DFT results

Q: What does DFT-PBE give for gold manganese oxide (Au4MnO4) in I-42m (ε_[001] = +0.75%, uniaxial)?
A: The volume is 16.4 Å³/atom.

Task: estimate the PBEsol+D3(BJ) result for Te-I (under biaxial strain of -1% in the (0001) plane).
Answer: lowest optical phonon at the zone centre (negative if imaginary) 79.24 cm⁻¹

Task: estimate the MACE-MPA-0 (machine-learned potential) result for hafnium niobium tungsten carbide (HfNbWC3) in P3m1.
Answer: lowest optical phonon at the zone centre (negative if imaginary) 61.82 cm⁻¹

Task: estimate the DFT (r2SCAN) result for hafnium tantalum niobium carbide (HfTa2Nb2C5) in Cm (under biaxial strain of +1.6% in the (001) plane).
Answer: density of states within about 0.2 eV of the Fermi level 0.310 states/eV per atom